DFT results

Crystal; Symmetry; Functional; Result
trigonal Ca2GdO3; #164; r²SCAN; "⟨V_Bader⟩(Ca) 11.7 Å3; ⟨V_Bader⟩(Gd) 16.6 Å3; ⟨V_Bader⟩(O) 14.7 Å3"
monoclinic CuGeSiP3; #8; r²SCAN; "⟨V_Bader⟩(Cu) 14.0 Å3; ⟨V_Bader⟩(Ge) 16.4 Å3; ⟨V_Bader⟩(Si) 9.3 Å3; ⟨V_Bader⟩(P) 23.7 Å3"
rhombohedral Nb2Mn3Pt; #166; r²SCAN; "⟨V_Bader⟩(Nb) 16.1 Å3; ⟨V_Bader⟩(Mn) 12.8 Å3; ⟨V_Bader⟩(Pt) 21.2 Å3"
Ti2AsN; R3m; r²SCAN; "⟨V_Bader⟩(Ti) 9.3 Å3; ⟨V_Bader⟩(As) 20.6 Å3; ⟨V_Bader⟩(N) 12.1 Å3"